Calculated properties

Compound & Symmetry & System & Functional & Result \\
\hline
C$_{12}$H$_{18}$S$_{6}$ & R$\bar{3}$, no. 148 & - & HSE06 hybrid DFT & calculated smallest valence-to-conduction band separation at the same k-point 4.48 eV; bandgap calculated with spin–orbit coupling (SOC) 4.48 eV \\
Co$_{2}$Sn$_{5}$ & C2/c, no. 15 & - & r2SCAN meta-GGA & imaginary part of the dielectric constant due to interband transitions at 3 eV 31; imaginary part of the dielectric constant due to interband transitions at 5 eV 7.5 \\
C$_{10}$H$_{13}$Cl$_{2}$NO$_{4}$ & P$\bar{1}$, no. 2 & - & r²SCAN+rVV10 & m*$_{DOS}$ (electrons) 9.8 mₑ; effective conduction band density of states (300 K) 7.7e+20 per cm³; E$_{CB2}$ − E$_{CB1}$ 0.01 eV; m$_{h}$* 5.1 mₑ; effective hole mass for density of states calculations 4.9 mₑ; effective density of states for holes at T = 300 K 2.8e+20 per cm³ \\
NpBr3F & Ima2 & - & r²SCAN+rVV10 shifted to the HSE06 gap & calculated energy difference ΔE (absorption onset minus band gap) 0.10 eV; energy at which direct absorption first reaches 10 per micrometre 3.26 eV; direct contribution to the absorption coefficient at 589 nm 0.00 per μm; maximum theoretical PV efficiency for a 0.5-micrometer-thick absorber (direct absorption only) 11.4 % \\
Cs$_{2}$MoO$_{2}$S$_{2}$ & C2/c, no. 15 & - & r²SCAN+rVV10 & heat of formation -1.76 eV atom⁻¹ \\
Ca$_{2}$Ag$_{3}$AlSn$_{4}$ & P$\bar{4}$m2, no. 115 & 119Sn Mössbauer spectrum & r2SCAN meta-GGA & site-averaged isomer shift δ$_{IS}$ (CaSnO$_{3}$ or SnO$_{2}$ reference) 1.95 mm/s \\
KF$_{3}$ & P2$_{1}$2$_{1}$2$_{1}$, no. 19 & - & r²SCAN shifted to the HSE06 gap & RI at 589 nm (along a) 2.06; index of refraction along b at a wavelength of 589 nm 1.98; c-axis refractive index at 589 nm 1.40 \\
Rb$_{4}$Hg$_{3}$Cl$_{10}$ & I4/mmm, no. 139 & - & r²SCAN+rVV10 & valence-band separation E$_{v1}$ − E$_{v2}$ 0.05 eV \\
TlMgPuBr6 & P-31c & - & r²SCAN+U & local magnetic moment on Pu 4.81 Bohr magnetons \\
InTa7O19 & P-6c2 & - & r2SCAN meta-GGA & avg. Bader charge (In) 2.02 e; avg. Bader charge (Ta) 3.08 e; avg. Bader charge (O) -1.24 e \\
Ba$_{2}$Pt$_{3}$AgSi$_{4}$ & P$\bar{4}$m2, no. 115 & - & r2SCAN meta-GGA & imaginary part of the dielectric constant due to interband transitions at 0.5 eV 65; imaginary part of the dielectric constant due to interband transitions at 0.75 eV 51; imaginary part of the dielectric constant due to interband transitions at 1 eV 33; imaginary part of the dielectric constant due to interband transitions at 1.25 eV 22; imaginary part of the dielectric constant due to interband transitions at 1.5 eV 20; imaginary part of the dielectric constant due to interband transitions at 2 eV 12 \\
CdPdF$_{6}$ & R$\bar{3}$, no. 148 & - & r2SCAN meta-GGA & electron effective mass m* 3.70 mₑ \\